First-principles data

| compound | symmetry | case | functional | remark | result |
|---|---|---|---|---|---|
| Mg4IrCu3 | P4/mmm, No. 123 | neutral Cu vacancy (site 1 of 3), 32 atoms/cell | r²SCAN | - | near-Fermi-level density of states (DOS, window half-width ≈ 0.4 eV) 0.357 states/eV per atom |
| Pd6NiIn5 | Immm, No. 71 | (001) surface plane, film thickness 6.5 Å | r2SCAN+rVV10 | - | surface energy γ 1.10 J/m2 |
| Ni3Fe | R-3m, No. 166 | (11-20) surface plane, film thickness 4.9 Å | HSE06 | doubtful: it includes the strain energy of another functional's geometry | surface energy γ 1.75 J/m2 |
| Hf3Rh2PdGaAl2 | Amm2, No. 38 | (010) surface plane, film thickness 12.4 Å | HSE06 | doubtful: it includes the strain energy of another functional's geometry | surface energy γ 2.38 J/m2 |
| Ca2Cu4GeAs3 | P-4m2, No. 115 | - | PBEsol | - | atomic volume 17.0 Å3/atom |
| BaSrCoWO6 | F-43m, No. 216 | neutral W vacancy, 40 atoms/cell | PBEsol | not the ground state | near-Fermi-level density of states (DOS, window half-width ≈ 0.4 eV) 0.302 states/eV per atom; spin polarisation of the electronic states near the Fermi level -85.25 %; total spin moment m_s of the cell 12.01 μB; maximum local spin moment 2.757 μB |
| ordered Si0.5Ge0.5 | P21/m, No. 11 | neutral Ge vacancy (site 1 of 3), Ge-rich case, periodic cell with 48 atoms | LDA | doubtful: it includes the strain energy of another functional's geometry | ΔE_f 3.75 eV |
| MgV2Se4 | C2/m, No. 12 | (010) surface plane, film thickness 5.1 Å | rMS-RPBEl | - | near-Fermi-level density of states (DOS, window half-width ≈ 0.2 eV) 0.106 states/eV per atom; spin polarisation of the electronic states near the Fermi level -49.60 %; maximum local spin moment 2.054 μB |
| Ti5IrGa2 | I4/mmm, No. 139 | - | PBEsol | - | elastic stiffness constant C33 185.1 GPa; elastic stiffness constant C44 93.37 GPa; ν (Hill average) 0.304; aggregate compressional wave velocity V_P 5.585 km s⁻¹; transverse sound velocity v_t of the polycrystalline aggregate 2.962 km s⁻¹; elastic-constant Debye temperature T_D 398.5 K |
| MoWSb3 | Cm, No. 8 | - | PET-MAD-S 1.6 (machine-learned potential) | - | transverse sound velocity v_t of the polycrystalline aggregate 2.463 km s⁻¹; elastic-constant Debye temperature T_D 293.0 K |
| PoSe3 | Im-3m, No. 229 | substitutional In on the Po site, on 1 of 16 sublattice sites | PBEsol | doubtful: the k-mesh, or the interpolation on it, may be too coarse | near-Fermi-level density of states (DOS, window half-width ≈ 0.4 eV) 0.421 states/eV per atom |
| MgCu2SnSe4 | Pmn21, No. 31 | (110) surface plane, film thickness 10.6 Å | r2SCAN+rVV10 | - | surface energy γ 0.43 J/m2 |
| BaCo2Ga5 | Immm, No. 71 | (010) surface plane, film thickness 10.3 Å | r²SCAN | - | mean nearest-neighbour (NN) spacing 2.449 Å; film thickness measured between the outermost atomic centers 9.174 Å; shortest interatomic distance d_min 2.238 Å |
| Ba4SrGaAl5 | P-6m2, No. 187 | substitutional In on the Ga site, on 1 of 4 sublattice sites | vdW-DF-cx | - | near-Fermi-level density of states (DOS, window half-width ≈ 0.4 eV) 0.641 states/eV per atom |
| HfCrAl4 | Pmma, No. 51 | - | r²SCAN | - | near-Fermi-level density of states (DOS, window half-width ≈ 0.4 eV) 0.426 states/eV per atom; spin polarisation of the electronic states near the Fermi level -28.70 %; maximum local spin moment 1.845 μB |
| Mg2Rh | I4/mcm, No. 140 | substitutional Cd on the Mg site, on 1 of 16 sublattice sites | optB88-vdW | doubtful: it includes the strain energy of another functional's geometry | energy of substitution 0.38 eV |
| Sr2ZrTaO6 | P-1, No. 2 | - | MS-B86bl | - | near-Fermi-level density of states (DOS, window half-width ≈ 0.4 eV) 0.220 states/eV per atom |
| Ti4CSb2P | P-3m1, No. 164 | - | TPSS | - | near-Fermi-level density of states (DOS, window half-width ≈ 0.4 eV) 0.624 states/eV per atom |
| HfSb2 | I4/mcm, No. 140 | (101) surface plane, film thickness 4.5 Å | r²SCAN | - | mean nearest-neighbour (NN) spacing 2.879 Å; film thickness measured between the outermost atomic centers 3.657 Å; shortest interatomic distance d_min 2.873 Å |
| ordered Cd0.6Hg0.4Te | Imm2, No. 44 | - | PET-OMat-S (machine-learned potential) | - | bulk modulus B_0 33 GPa |
| YCo2SiP | I4mm | Ni substituting for Co, 1 in 10 | HSEsol | - | near-Fermi-level density of states (DOS, window half-width ≈ 0.4 eV) 0.278 states/eV per atom; spin polarisation of the electronic states near the Fermi level 4.47 %; total spin moment m_s of the cell 8.038 μB; maximum local spin moment 1.066 μB |
| In4Al4As3Sb5 | Fmm2, No. 42 | - | HSE06 | - | calculated largest E_g near the Fermi energy 0.931 eV; calculated E_LUMO − E_HOMO 0.931 eV |
| AgCu6 | I4/mmm, No. 139 | substitutional Au on the Ag site, on 1 of 5 sublattice sites | r2SCAN+SOC | - | near-Fermi-level density of states (DOS, window half-width ≈ 0.4 eV) 0.282 states/eV per atom |
| SiBiTe3 | R-3, No. 148 | two-dimensional crystal, 1-layer-thick film | rVV10 | - | ionization potential (IP) 5.47 eV |
| Ba5Zn4Cd2 | Amm2, No. 38 | - | HSE06 | doubtful: it includes the strain energy of another functional's geometry | formation energy -0.18 eV/atom |
| Ga4PAs2Sb | P-42m | neutral As-on-Sb antisite, 32-atom cell, from the pure elements | r2SCAN+D3(BJ)-ATM | doubtful: it includes the strain energy of another functional's geometry | ΔE_f -0.65 eV |
| Sc4Zn3Si | R-3m, No. 166 | neutral Si on the Zn site (next to 8 Sc and 6 Zn), 32-atom cell, chemical potentials of the pure elements | PET-MAD-S 1.6 (machine-learned potential) | - | ΔE_f -0.57 eV |
| Y4Si5Ge | C2/m | - | PET-OMAD-S (machine-learned potential) | - | Hill-averaged shear modulus G_H 56.21 GPa; Hill Young's modulus E_H 137.7 GPa; highest Γ-point phonon frequency of the simulation cell 388.0 cm^-1; ΔE_mix vs. Immm Y2Ge3 and Immm Y2Si3 2.915 meV/atom; ν (Hill average) 0.225; aggregate compressional wave velocity V_P 5.752 km s⁻¹ |
| Pb3CdSnS5 | Cm, No. 8 | neutral Pb vacancy (site 2 of 3), 30 atoms/cell | ωB97X | - | calculated largest E_g near the Fermi energy 5.132 eV; calculated E_LUMO − E_HOMO 5.132 eV |
| ZrRhAs | P31m | neutral As-on-Rh antisite, 27-atom cell | r²SCAN | doubtful: the average over energy may be far from the value at the Fermi level itself, and can even change the other way | near-Fermi-level density of states (DOS, window half-width ≈ 0.4 eV) 0.479 states/eV per atom |
| Ba3Rh2BiO9 | P-3m1 | neutral Rh vacancy, 30-atom cell, from the pure elements | optB88-vdW | doubtful: it includes the strain energy of another functional's geometry | ΔE_f 4.11 eV |
| Mg2Au9 | C2/m | (001) surface, 6.2 Å film | r²SCAN | - | vacuum work function 4.90 eV |